At the r2SCAN ΔSCF on r2SCAN+rVV10 geometries level, a surface Hf atom (bonded to 6 O; 0.9 Å below the adsorbate-free surface's top heavy atom) beside reacted Cl2 (split into Cl (on Hf) and Cl (on O)) on bare m-HfO$_2$(001) surface (coverage 0.95 per nm²) (remark: its lab check passed, but had no case like this; the surface is metastable, as it has a lower form; other products may be lower; less sure for a transition metal in a compound) shows a Hf 4f7/2 BE shift from the substrate signal of -0.10 eV, a Hf 4f7/2 CLS in the initial-state approximation, relative to the substrate peak of -0.30 eV and a Hf 4f7/2 final-state shift vs. the substrate line of 0.20 eV.

At the DFT (r2SCAN) level, one excess Bi atom in hydrogenated a-SiN at 20 at.% H (charge -1, mean over cells' lowest sites) (remark: the glass is a bond-switching model; the guest binds to a flaw of the glass in some cells) shows a Bader charge on the Bi atom of -0.13 e and a N↑ − N↓ of 0.5 μB.

At the r2SCAN+rVV10 with HSE06 band edges level, C$_{i}$ in Bi$_3$SbTe$_6$ in R-3m, rhombohedral (an ordered alloy) (remark: a lower state may be missing; spin-orbit coupling matters here, and is left out; this method missed its lab check) shows an E(0/+) - E$_{VBM}$ of 0.16 eV, a donor ionization energy (0/+) of 0.54 eV, an E(2-/0) - E$_{VBM}$ of 0.25 eV and an E$_{CBM}$ - E(2-/0) of 0.45 eV.

At the hybrid DFT (HSE06) level, N$_{i}$-Hf$_{Al}$ in AlN (charge +1, spin 1/2, about C1 symmetry, nucleus: Al with 4 N at 1.85 to 1.87 Å, 2.75 Å from the atom with the most spin) (remark: the isotropic part lacks core polarization) shows an isotropic component of the aluminum-27 hyperfine interaction of 57.1 MHz and a ²⁷Al dipolar hyperfine coupling b (A$_∥$ = a$_{iso}$ + 2b) of 7.27 MHz.

According to HISS, a regular Al-O bond near the interface of Al$_2$O$_3$ on Ge(001) (0.9 Å into the amorphous Al2O3 from interface 1, the upper (001) face of Ge against Al2O3, total charge 0, reaction: Al-O + HF → Al-F + H-O) (remark: one path at one site in one model; a route with other bond changes is lower; not checked against measurements) has a forward barrier height of 1.06 eV.

At the r2SCAN+rVV10 level, an antipolar o-ZrO$_2$ (211) film (Pbca, freestanding, 5 cation layers thick) (indexed on a 10.1 × 5.3 × 5.1 Å cell, with 3 HF taken up on each face per 91 Å² cell) (remark: not checked against measurements) shows a γ$_{surf}$ (mean of both faces, relative to the crystal and free HF at 0 K) of 0.36 J m⁻², a total energy referenced to the bulk monoclinic (P21/c) crystal and isolated HF molecules at T = 0 K of 124.1 meV per cation, an E$_{rel}$ of the parent crystal (reference: bulk monoclinic P21/c) of 21.0 meV per cation and a reaction energy per HF taken up by the bare film (negative if exothermic) of -2.126 eV.

At the r2SCAN+rVV10 level, the band of the Si-O stretch of O bonded to Al and Si (mixed with the Al-O stretch of O bonded to Al and Si; one mode per cell) at the reacting site after the step O-SiMe3* + Al2Me6 → O-Al2Me5* + SiMe4 (earlier: SiMe3(NMe2) binds at O-H and loses NMe2 as HNMe2) on α-cristobalite SiO$_2$(101) surface with 4.9 single silanol groups per nm² (1.6 nm² cell) (remark: such values missed their lab check in r2SCAN+rVV10; the product may have lower forms) shows a wave number (harmonic) of 1101 1/cm and a harmonic frequency of the deuterated isotopologue (D replacing H) of 1100 1/cm.

According to LC-ωPBE-D3(BJ)/SMD//B3LYP-D4, the reaction of HCl with Ge(OH)F$_2$–OSiH$_3$ (model compound for oxidized SiGe) that cleaves the Ge–O linkage in aqueous solution (3 further explicit waters, etchant at 1 mol/L, its parts already together, associative path) (remark: this method missed its lab check; another path, with a much lower barrier, may be taken instead) has a maximum Gibbs energy rise from the reactants or any minimum to a later transition state at 25 °C of 34.3 kJ/mol and a log10 of the per-bond transition state theory rate in s⁻¹ at 25 °C with 1 M preformed etchant complex of 6.8.

At the DFT (PBEsol) level, the band of the antisymmetric deformation of CH3 bonded to N (the lower in wavenumber of 2 such; 2 modes per cell) at the reacting site after the step Ti(NMe2)4 → Ti(NMe2)3* + NMe2* on pristine Ru(0001) slab (1.0 nm² cell) (remark: such values missed their lab check in r2SCAN+rVV10; the product may have lower forms) shows an intensity-weighted ⟨ν̃_harm⟩ of 1291 1/cm.

At the r2SCAN + one-dimensional multiphonon theory with HSE06 coupling level, F on C's site next to a vacancy of C in 4H-SiC in P63mc (on the quasi-cubic site of C and the quasi-cubic site of C, net spin 0 μB at charge +3 and 1 μB at charge +2, in a metastable form at charge +3) (remark: from an extrapolated curve; other routes probably dominate; such values missed their lab check badly, and real capture can be far faster) shows a direct NMP electron capture cross section, 300 K, charge state +3 of 1e-21 cm².

At the transition-state theory on rev-vdW-DF2 with r2SCAN+rVV10's prefactor level, an individual palladium atom on a bare (0001)-oriented alpha-Al$_2$O$_3$ substrate (remark: the same calculation in r2SCAN+rVV10 missed its lab check on barriers) shows a single-path hopping rate in the most favourable direction at 25 °C of 1.7e+08 s⁻¹, a single-path hopping rate in the most favourable direction at 100 °C of 1.2e+09 s⁻¹, a single-path hopping rate in the most favourable direction at 250 °C of 1.1e+10 s⁻¹ and a single-path hopping rate in the most favourable direction at 400 °C of 3.7e+10 s⁻¹.

At the ωB97X-D3(BJ) level, gaseous RhHClF(PF3) shows an electric dipole moment of 1.76 D.